{"compound": "C12H12Br2Cl2AuN2", "space_group": "P-1", "system": "+1.2% strain applied along the [100] axis", "method": "rVV10", "mean atomic volume [Å3/atom]": 12}
{"compound": "C6H18N8O6S2", "space_group": "P-1", "system": "(001) in-plane biaxial strain of -2.4%", "method": "rVV10", "conduction-band effective mass [mₑ]": 2.35}
{"compound": "RaSrBiSbO6", "space_group": "F-43m", "method": "PET-MAD-S 1.6 (machine-learned potential)", "min. optical phonon freq. at Γ (imag. as negative) [cm-1]": -154.3}
{"compound": "Mn2FeAl", "space_group": "Fm-3m", "method": "PET-OMat-S (machine-learned potential)", "remark": "not the ground state", "modulus of rigidity (Hill average) [GPa]": 74.53, "Hill Young's modulus EH [GPa]": 178.4, "elastic stiffness coefficient c11 [GPa]": 133.7, "elastic stiffness coefficient c12 [GPa]": 80.30, "elastic stiffness coefficient c44 [GPa]": 143.7, "Poisson's ratio (Hill)": 0.197}
{"compound": "FePt4PdAs", "space_group": "P4/mmm", "system": "on the lattice of FePt4PdP", "method": "N12", "mean density of states in a window of roughly ±0.4 eV centred on EF [states/eV per atom]": 0.586, "maximum spin magnetic moment on a single atom [Bohr magnetons]": 3.173}
{"compound": "Cu2NbVO6", "space_group": "R3", "method": "EV93", "remark": "doubtful", "harmonic mean of the directional hole effective masses [mₑ]": 3.632}
{"compound": "La2CoCuSi4", "space_group": "Amm2", "method": "MACE-MPA-0 (machine-learned potential)", "remark": "without LO-TO splitting", "maximum zone-center phonon frequency (no LO-TO splitting) [cm-1]": 344}
{"compound": "La2LuNiAl3Ge2", "space_group": "Amm2", "method": "DFT (PBEsol)", "mean atomic volume [Å3/atom]": 20}
{"compound": "33R-SiC", "system": "(10-10) in-plane biaxial strain of -2.4%", "method": "Vashishta (force field)", "strain energy Es [meV atom⁻¹]": 16.59, "average in-plane stress (tensile positive) [GPa]": -10.98}
{"compound": "VPt2S6", "space_group": "P-3m1", "method": "rev-vdW-DF2", "unit-cell parameter a [Å]": 3.502, "lattice constant c [Å]": 15.39, "ρ_calc [g/cm3]": 6.436, "avg. NN distance rNN [Å]": 2.396, "smallest first-neighbour distance of platinum [Å]": 2.386, "longest Pt–neighbour distance in the first coordination sphere [Å]": 2.387}
{"compound": "Mn2FeIr2CoAl2", "space_group": "P-4m2", "method": "PBEsol+DMFT", "maximum long-time d-shell magnetic moment in the paramagnetic phase [Bohr magnetons]": 3.234, "largest unscreened (instantaneous) d-shell local moment [Bohr magnetons]": 3.465}
{"compound": "As4SO7", "space_group": "P-1", "system": "at 6 GPa", "method": "SevenNet-0+D3(BJ) (machine-learned potential)", "mean atomic volume [Å3/atom]": 13}